Calculated properties

compound, space group, functional, remark, ΔHf [eV per atom], observed
SrBaTi2O6, Amm2, SCAN, doubtful: it includes the strain energy of another functional's geometry, -3.52, -
K6CSe, P-6m2, GGA-PBEsol, -, 0.27, -
BiAl3O6, Cm, GGA-PBEsol, -, -2.41, -
AgP2SbSe6, C2, DFT-LDA, doubtful: it includes the strain energy of another functional's geometry, -0.09, -
Tb3Ni3As4, I-43d, GGA-PBE, -, -0.91, -
SrMgCuP2, P3m1, MACE-MPA-0 (machine-learned potential), -, -0.69, -
HfSiC2, P63mc, PET-OMat-S+D3(BJ) (machine-learned potential), -, -0.03, -
rock salt SnSe, Fm-3m, r2SCAN+rVV10, -, -0.44, "SnSe (Pnma): formation enthalpy -21.7 kcal/mol (298 K, hot-zone calorimetry)"